Simulation summary

## monoclinic CoNiO₂ (space group No. 10)
LDA results
magnetic moment per atom: 0.00 μ_B/atom

## tetragonal PbTiO3 (space group P4mm)
GW (G0W0@PBE) results
computed VBM–CBM gap: 3.24 eV